We ran HSE06 on Zn on the In site (Zn$_{\mathrm{In}}$) in InGaZnO$_{4}$ in P2/m (cation-ordered model, 6-fold O-coordinated In site, mean neighbour distance 2.19 Å, spin moment 1 μB at charge 0 and 0 μB at charge -1, higher-energy local minimum at charge -1) (remark: such values missed their lab check) and found that its effective phonon frequency ħΩ for charge state 0 in the 0/-1 configuration coordinate diagram is 37 meV, its E$_{rel}$ (q = -1, from the q = 0 geometry) is 0.66 eV, its mean number of phonons emitted (Huang–Rhys factor) on relaxing in charge state -1 from the charge 0 geometry is 14, its effective phonon frequency ħΩ for charge state -1 in the 0/-1 configuration coordinate diagram is 40 meV and its emission bandwidth at 0 K for electron capture by a center of charge 0 is 0.45 eV.
When the splitting of surface-bound N$_{2}$H$_{4}$ into 2 surface-bound NH$_{2}$ fragments on molybdenum(110) with a pre-existing bromine coverage of 6.2 atoms per nm² (slab area 1.12 × 10⁻¹⁴ cm² per cell) is calculated with rev-vdW-DF2 (remark: not checked against measurements), the reaction energy relative to isolated adsorbed species, without coadsorbate interactions is -2.57 eV.
We ran r²SCAN+rVV10 on one He atom in amorphous SiO$_{2}$ structure of typical density obtained via bond-switching moves (at one supercell's bottleneck, ringed by 7 Si and 7 O atoms and centred 2.42 Å from the nearest atom of the empty host, with a closest He–O contact of 2.46 Å) (remark: this method missed its lab check on average over such films; the glass is a bond-switching model) and found that its bottleneck energy of the easiest permeation path through the glass, relative to the permeant in vacuum is 0.09 eV, its energy barrier for diffusion along the easiest path through the glass (highest point minus lowest-energy site) is 0.12 eV and its ZPE correction to the activation energy of permeation is 0.04 eV.
When the reaction RuCp(CO)2* → RuCp(CO)* + CO* on Ru(10-11) is calculated with harmonic transition-state theory on r²SCAN+rVV10//rev-vdW-DF2 (remark: the same calculation in rev-vdW-DF2 missed its lab check on barriers), the decadic logarithm of the forward rate coefficient in s⁻¹ at 200 °C is 11.7, the decadic logarithm of the forward rate coefficient in s⁻¹ at 300 °C is 12.0, the decadic logarithm of the forward rate coefficient in s⁻¹ at 400 °C is 12.2 and the log10 k$_{b}$ (s⁻¹ per site, unit coverages) at 300 °C is 7.8.
We ran PBEsol on Al$_{2}$O$_{3}$ in R$\bar{3}$c (corundum-type, [10$\bar{1}$0] tensile loading, remaining stresses kept at zero) (remark: not checked against measurements) and found that its engineering strain at the peak of the tensile stress–strain curve is 11.5 %.
We ran optB88-vdW//rev-vdW-DF2 on CH$_{3}$CHCH(ad) → CH$_{3}$CCH(ad) + H(ad) on β-Mo$_{2}$N(001) (Mo/N-terminated) (remark: not checked against measurements) and found that its reaction energy relative to isolated adsorbed species, without coadsorbate interactions is -0.08 eV.
We ran HSE06 on Au on Si's site next to C on Si's site in diamond cubic Si in Fd-3m (charge 0, spin 1/2, about Cs symmetry, nucleus: Si with 4 Si at 2.35 to 2.38 Å, 7.63 Å from the atom with the most spin, mean of 2 alike) and found that its local spin population from Voronoi analysis is 0.016 electrons, its net s-electron spin within the atom's projector augmented-wave sphere is 0.001 electrons, its spin-up minus spin-down p occupation in the atom's PAW sphere is 0.006 electrons and its integrated d spin density inside the atomic PAW sphere is 0.001 electrons.
We ran LC-ωPBE-D3(BJ)/SMD//B3LYP-D4 on the aqueous cleavage of the Si-Si bond of SiH(OH)2-SiH3 (a cluster model of silicon) by HF (3 further explicit waters, etchant at 1 mol/L, associative path) (remark: this method missed its lab check; the change with temperature is unreliable) and found that its decadic logarithm of the Eyring–Polanyi rate per bond in s⁻¹ at 80 °C with etchant at 1 mol dm⁻³ is -1.4.